First-principles data

| formula | system | method | remark | integrated IR absorption intensity per cell, polarised along the surface normal [km/mol] |
|---|---|---|---|---|
| α-cristobalite SiO2(101) with 4.9 single silanols per nm² | band of the twist of CH2 bonded to C and Si (mixed with the rock of CH3 bonded to C; the higher in wavenumber of 2 such; one mode per cell) at the reacting site after the step O-H* + Si(nPr)(OMe)3 → O-Si(nPr)(OMe)2* + MeOH, 1.6 nm² cell | DFT-PBEsol | not checked against measurements; the product may have lower forms | 0.0 |
| Si(001)-2×1 without spectator adsorbates | band of the bend of GeH bonded to three Si (2 modes per cell) at the reacting site before the step H* + H* → H2(g) (at the two atoms of one dimer (Si-H and Ge-H)), simulation cell of 2.4 nm² | DFT-PBEsol | not checked against measurements | 0.1 |